VASP (r²SCAN) gives +0.5%-strained Si with Al concentration 1×10¹³ cm⁻³ (remark: the next with an even envelope) a splitting to the next level of 29.8 meV.
PBE gives PdCdSb (F-43m) a formation energy of -0.34 eV per atom.
r2SCAN gives CaSbO2I (P21/m) a formation energy of -1.98 eV per atom.
When ZrSiO4 (zircon, I41/amd) is measured, the electronic permittivity is 3.84 (above 10^12 Hz). r2SCAN predicts that scheelite-type ZrSiO4 has an electronic permittivity by r2SCAN of 4.22.